Calculated properties

Task: estimate the r2SCAN result for the interface between Nb$_3$Ga and 6H-SiC(000$\bar{1}$).
Answer: specific interfacial energy 1.43 J/m²

Q: What does r2SCAN give for the interface between Hf$_5$Si$_3$ and Si(001), with interfacial Al?
A: The specific interfacial energy is 0.88 J/m².

Q: What does r2SCAN give for the interface between ScCu$_2$Ga and GaN(0001)?
A: The specific interfacial energy is -0.19 J/m².

Q: What does r2SCAN give for the interface between NiAs$_2$ and β-Ga$_2$O$_3$(010)?
A: The specific interfacial energy is 2.01 J/m².